DFT results

single iodine atom substituted into the ruthenium lattice 2.3 Å beneath the (10-11) face | rev-vdW-DF2 | perpendicular height of iodine measured from the outermost atoms of the clean surface -2.16 angstrom | off-center displacement of I 0.12 angstrom | shortest I–Ru distance 2.65 angstrom | atoms-in-molecules (AIM) charge of iodine 0.23 e | largest atomic displacement in the host lattice 0.20 angstrom